Simulation summary

- cubic Rh6Pt26C in Pm-3m, cubic: r2SCAN calculated density 19.35 g cm⁻³, E_coh per atom 5.69 eV/atom, electronic density of states at the Fermi level N(EF) 1.259 per eV per atom
- tetragonal Th4Ge3Bi in I4/mmm, tetragonal: r2SCAN+rVV10 calculated density 9.52 g cm⁻³, energy relative to competing phases 46 meV/atom, E_coh per atom 5.87 eV/atom, electronic density of states at the Fermi level N(EF) 0.36 per eV per atom
- Co2NbAl in P4/mmm: r2SCAN calculated density 7.46 g cm⁻³, energy relative to competing phases 146 meV/atom, E_coh per atom 5.17 eV/atom, electronic density of states at the Fermi level N(EF) 0.33 per eV per atom
- chalcopyrite beryllium silicon nitride in I-42d, tetragonal: r2SCAN calculated density 3.25 g cm⁻³, energy relative to competing phases -141 meV/atom, E_coh per atom 5.91 eV/atom [experiment: BeSiN2 (wurtzite, P63mc): density = 3.24 g/cm³ (calculated from lattice parameters, X-ray)]
- scheelite-type scandium orthovanadate: r2SCAN calculated density 4.25 g cm⁻³, energy relative to competing phases 24 meV/atom, E_coh per atom 6.46 eV/atom [experiment: ScVO4 (I41/amd): density = 3600 kg/m³]
- monoclinic NaSr6O6(O2) in P2_1/c, monoclinic: r2SCAN calculated density 4.59 g cm⁻³, energy relative to competing phases 29 meV/atom, E_coh per atom 4.84 eV/atom
- rhombohedral CrHf2N4 in R3m, rhombohedral: r2SCAN calculated density 9.58 g cm⁻³, energy relative to competing phases 126 meV/atom, E_coh per atom 6.42 eV/atom, electronic density of states at the Fermi level N(EF) 0.18 per eV per atom
- In2Zr6C3S6 in P-31m: r2SCAN calculated density 5.12 g cm⁻³, E_coh per atom 5.97 eV/atom, electronic density of states at the Fermi level N(EF) 0.184 per eV per atom
- Cr3Ir2Au2 in P2/m: r2SCAN calculated density 14.94 g cm⁻³, energy relative to competing phases 79 meV/atom, E_coh per atom 4.62 eV/atom, electronic density of states at the Fermi level N(EF) 0.59 per eV per atom
- M-LiTa3O8: r2SCAN calculated density 8.18 g cm⁻³, energy relative to competing phases -10 meV/atom, E_coh per atom 7.05 eV/atom
- C49 zirconium disilicide: r2SCAN calculated density 4.88 g cm⁻³, energy relative to competing phases -5 meV/atom, electronic density of states at the Fermi level N(EF) 0.21 per eV per atom [experiment: density = 4.88 g/cm³ (orthorhombic, theoretical density)]
- orthorhombic BaZnSe2 in Pnma, orthorhombic: r2SCAN calculated density 5.29 g cm⁻³, E_coh per atom 3.72 eV/atom
- KZr2Se3S in Cmcm: r2SCAN+rVV10 calculated density 4.00 g cm⁻³, energy relative to competing phases 101 meV/atom, E_coh per atom 5.03 eV/atom, electronic density of states at the Fermi level N(EF) 0.23 per eV per atom
- monoclinic Cs4KTiWO3F9 in Pm, monoclinic: r2SCAN calculated density 4.48 g cm⁻³, energy relative to competing phases 69 meV/atom, E_coh per atom 4.80 eV/atom
- hexagonal TlZr4Te5 in P-6m2, hexagonal: r2SCAN+rVV10 calculated density 7.68 g cm⁻³, energy relative to competing phases 12 meV/atom, E_coh per atom 4.84 eV/atom, electronic density of states at the Fermi level N(EF) 0.41 per eV per atom
- Cr3VO6 in R-3: r2SCAN+U calculated density 5.12 g cm⁻³, energy relative to competing phases 1 meV/atom
- monoclinic SrSi4O9 in C2/m, monoclinic: r2SCAN calculated density 2.99 g cm⁻³, E_coh per atom 6.34 eV/atom
- KPtSi in P63/mmc: r2SCAN calculated density 5.70 g cm⁻³, energy relative to competing phases 127 meV/atom, E_coh per atom 4.20 eV/atom, electronic density of states at the Fermi level N(EF) 0.48 per eV per atom
- NaLiCdGeO4 in Pc: r2SCAN calculated density 4.47 g cm⁻³, energy relative to competing phases 11 meV/atom, E_coh per atom 4.22 eV/atom
- orthorhombic Cu2Ni2Te5Se in Pmmn, orthorhombic: r2SCAN calculated density 6.91 g cm⁻³, energy relative to competing phases 82 meV/atom, E_coh per atom 3.21 eV/atom, electronic density of states at the Fermi level N(EF) 0.37 per eV per atom
- hexagonal Zr3SnN2 in P6_3/mmc, hexagonal: r2SCAN calculated density 7.54 g cm⁻³, E_coh per atom 6.44 eV/atom, electronic density of states at the Fermi level N(EF) 0.287 per eV per atom
- orthorhombic CsCuZrSe3 in Cmcm, orthorhombic: r2SCAN+rVV10 calculated density 5.51 g cm⁻³, energy relative to competing phases -89 meV/atom, E_coh per atom 4.52 eV/atom
- Bi3O4I in Pna21: r2SCAN+rVV10 calculated density 8.00 g cm⁻³, energy relative to competing phases 4 meV/atom, E_coh per atom 3.84 eV/atom
- PdAlGe2Ir2Te3 in P21/c: r2SCAN+rVV10 calculated density 9.52 g cm⁻³, energy relative to competing phases 60 meV/atom, E_coh per atom 4.78 eV/atom